{"compound": "BiFeOTe2", "space_group": "P1", "method": "r2SCAN", "density of electronic states at εF [per eV per atom]": 0.30}
{"compound": "In4AuPdEu2", "space_group": "Amm2", "method": "r2SCAN", "density of electronic states at εF [per eV per atom]": 0.62}
{"compound": "Zn6Au5Cu", "space_group": "Immm", "method": "r2SCAN", "density of electronic states at εF [per eV per atom]": 0.23}
{"compound": "Mo2Nb", "space_group": "I4/mmm", "method": "r2SCAN", "density of electronic states at εF [per eV per atom]": 0.45}
{"compound": "ScMgGa2", "space_group": "P4/mmm", "method": "r2SCAN", "density of electronic states at εF [per eV per atom]": 0.27}
{"compound": "CaLaAg2", "space_group": "P4/mmm", "method": "r2SCAN", "density of electronic states at εF [per eV per atom]": 0.83}
{"compound": "AlIn3Sr6", "space_group": "P2_1/m", "method": "r2SCAN", "density of electronic states at εF [per eV per atom]": 0.30}
{"compound": "ZnIr2Si", "space_group": "Fm-3m", "method": "r2SCAN", "density of electronic states at εF [per eV per atom]": 0.31}
{"compound": "Ni4YB2", "space_group": "P4_2/mnm", "method": "r2SCAN", "density of electronic states at εF [per eV per atom]": 0.47}
{"compound": "BiCa", "space_group": "P6_3/mmc", "method": "r²SCAN+rVV10", "density of electronic states at εF [per eV per atom]": 0.25}
{"compound": "PtCo2MnN", "space_group": "P4/mmm", "method": "r2SCAN", "density of electronic states at εF [per eV per atom]": 0.52}
{"compound": "Pt4Rh3Ru2", "space_group": "C2/m", "method": "r2SCAN", "density of electronic states at εF [per eV per atom]": 1.18}